Calculated properties

With SCAN, we obtain for I-site Te in trigonal Cl2 I1 Na3 [#164] (1 in every 4 substituted) (remark: doubtful) a net magnetic moment of the simulation cell (spin only) of 1 Bohr magnetons.
With DFT (LDA), we obtain for CdTiCl6 [C2] a bulk modulus K of 17 GPa.
Calculations on tetragonal zirconium monosulfide [#129] with DFT (PBEsol) yield a density of states within about 0.2 eV of the Fermi energy of 0.646 states/eV per atom.
Calculations on an orthorhombic Ge1 Ni2 Si1(1 0 0) slab [#31] (5.1 Å thick) with DFT (PBEsol) yield a work function Φ of 4.63 eV.